polar orthorhombic (Pca21) Hf0.25Zr0.75O2 with uncompensated vacancies on 1.56% of the O sites, stress-free, one quasi-random Zr24Hf8O63 cell, uniform polarization reversal through the tetragonal structure by PBEsol (remark: the same calculation in r2SCAN+rVV10 missed its lab check; real films switch at far lower fields) → E_c,int from the path's maximum slope, forward direction 12.1 MV/cm, ideal coercive field from the steepest point of the switching energy profile, backward 12.5 MV/cm
wurtzite AlN with Zn on 12.5% of the cation sites and Hf on 12.5% of the cation sites, stress-free, one quasi-random Al36Zn6Hf6N48 cell, uniform polarization reversal through the layered hexagonal structure by r²SCAN+rVV10 (remark: this method missed its lab check; real films switch at far lower fields) → E_c,int from the path's maximum slope, forward direction 21.1 MV/cm, ideal coercive field from the steepest point of the switching energy profile, backward 21.6 MV/cm
Ca-substituted polar orthorhombic Hf0.5Zr0.5O2 with Ca on 3.12% of cation sites and 1.56% of the O sites vacant to compensate it, (001) thin film, in-plane biaxial strain -1%, one Zr16Hf15CaO63 quasirandom supercell, homogeneous ferroelectric switching with the path passing through the tetragonal polymorph by r²SCAN+rVV10 (remark: this method missed its lab check; real films switch at far lower fields) → E_c,int from the path's maximum slope, forward direction 10.4 MV/cm, ideal coercive field from the steepest point of the switching energy profile, backward 8.6 MV/cm
wurtzite-type ZnO, (0001) epitaxial film, biaxial strain of +2%, spatially uniform P reversal passing through hexagonal BN-like layers by r2SCAN (remark: the same calculation in r2SCAN+rVV10 missed its lab check; real films switch at far lower fields) → E_c,int from the path's maximum slope, forward direction 19.0 MV/cm, ideal coercive field from the steepest point of the switching energy profile, backward 19.2 MV/cm
Cd-substituted wurtzite ZnO (16.7% cation-site substitution), fully relaxed, one Zn40Cd8O48 SQS, uniform switching through the layered hexagonal (P6_3/mmc) structure by r2SCAN (remark: the same calculation in r2SCAN+rVV10 missed its lab check; real films switch at far lower fields) → E_c,int from the path's maximum slope, forward direction 17.6 MV/cm, ideal coercive field from the steepest point of the switching energy profile, backward 17.5 MV/cm
Gd-substituted polar orthorhombic Hf0.5Zr0.5O2 with Gd on 6.25% of cation sites and 1.56% of the O sites vacant to compensate it, (111) film, +1% biaxial strain, Hf15Zr15Gd2O63 SQS cell, homogeneous polarization switching with polar and spacer layers interchanged by r²SCAN+rVV10 (remark: this method missed its lab check; real films switch at far lower fields) → E_c,int from the path's maximum slope, forward direction 9.8 MV/cm, ideal coercive field from the steepest point of the switching energy profile, backward 6.7 MV/cm
Pca2₁ ZrO2, biaxial strain +1% in the (111) film plane, domain-wall-free switching through Pbcm with oxygen anions penetrating the cation planes by PBEsol (remark: the same calculation in r2SCAN+rVV10 missed its lab check; real films switch at far lower fields) → E_c,int from the path's maximum slope, forward direction 14.8 MV/cm, ideal coercive field from the steepest point of the switching energy profile, backward 14.8 MV/cm
polar orthorhombic (Pca2_1) HfO2, Y on 6.25% of cation sites, compensating O vacancies on 1.56% of O sites, uncompensated O vacancies on 1.56% of O sites, fully relaxed, one Hf30Y2O62 SQS, uniform switching through the tetragonal P4_2/nmc structure by r2SCAN (remark: the same calculation in r2SCAN+rVV10 missed its lab check; real films switch at far lower fields) → E_c,int from the path's maximum slope, forward direction 15.0 MV/cm, ideal coercive field from the steepest point of the switching energy profile, backward 12.7 MV/cm
wurtzite Al0.75Sc0.25N with La on 16.7% of the cation sites, (0001) film at 0% biaxial strain, one quasi-random Al28Sc12La8N48 cell, uniform polarization reversal through the layered hexagonal structure by LDA (remark: the same calculation in r2SCAN+rVV10 missed its lab check; real films switch at far lower fields) → E_c,int from the path's maximum slope, forward direction 23.1 MV/cm, ideal coercive field from the steepest point of the switching energy profile, backward 27.1 MV/cm
polar orthorhombic (Pca21) ZrO2 with Ce on 6.25% of the cation sites, with the dopants filling adjacent cation planes in turn, normal to the polar phase's b axis, stress-free, Zr30Ce2O64 cell, uniform polarization reversal with the polar and spacer layers swapping roles by PBEsol (remark: the same calculation in r2SCAN+rVV10 missed its lab check; real films switch at far lower fields) → E_c,int from the path's maximum slope, forward direction 9.2 MV/cm, ideal coercive field from the steepest point of the switching energy profile, backward 9.3 MV/cm
Hf0.25Zr0.75O2, polar orthorhombic Pca21 structure, O sublattice 3.12% vacant with no charge compensation, fully relaxed, one Zr24Hf8O62 SQS, uniform switching through the tetragonal P4_2/nmc structure by r²SCAN+rVV10 (remark: this method missed its lab check; real films switch at far lower fields) → E_c,int from the path's maximum slope, forward direction 13.0 MV/cm, ideal coercive field from the steepest point of the switching energy profile, backward 13.0 MV/cm
Ca-substituted wurtzite ZnO (8.33% cation-site substitution), fully relaxed, one Zn44Ca4O48 SQS, uniform switching through the layered hexagonal (P6_3/mmc) structure by PBEsol (remark: the same calculation in r2SCAN+rVV10 missed its lab check; real films switch at far lower fields) → E_c,int from the path's maximum slope, forward direction 16.5 MV/cm, ideal coercive field from the steepest point of the switching energy profile, backward 16.6 MV/cm
Si-substituted Pca2₁ Hf0.5Zr0.5O2, 6.25% of cation sites, fully relaxed, one Hf15Zr15Si2O64 SQS, uniform switching through the tetragonal P4_2/nmc structure by r²SCAN+rVV10 (remark: this method missed its lab check; the path passes a structure below both polar states; the tetragonal structure is distorted; real films switch at far lower fields) → E_c,int from the path's maximum slope, forward direction 26.1 MV/cm, ideal coercive field from the steepest point of the switching energy profile, backward 10.0 MV/cm
B-substituted wurtzite Al0.75Sc0.25N (4.17% cation-site substitution), fully relaxed, one Al34Sc12B2N48 SQS, uniform switching through the layered hexagonal (P6_3/mmc) structure by LDA (remark: the same calculation in r2SCAN+rVV10 missed its lab check; real films switch at far lower fields) → E_c,int from the path's maximum slope, forward direction 13.3 MV/cm, ideal coercive field from the steepest point of the switching energy profile, backward 13.0 MV/cm
w-AlN with 12.5% O on the anion sublattice and 4.17% compensating vacancies on the cation sublattice, homogeneous ferroelectric switching via the layered hexagonal (h-BN-like) state, Al46N42O6 supercell, zero external stress by r²SCAN+rVV10 (remark: this method missed its lab check; real films switch at far lower fields) → E_c,int from the path's maximum slope, forward direction 29.2 MV/cm, ideal coercive field from the steepest point of the switching energy profile, backward 29.2 MV/cm
Pca2₁ Hf0.5Zr0.5O2, no applied stress, one quasirandom Hf16Zr16O64 supercell, single-domain homogeneous reversal, Pbcm-mediated, O crossing from one side of the cation planes to the other by r²SCAN+rVV10 (remark: this method missed its lab check; real films switch at far lower fields) → E_c,int from the path's maximum slope, forward direction 15.5 MV/cm, ideal coercive field from the steepest point of the switching energy profile, backward 15.6 MV/cm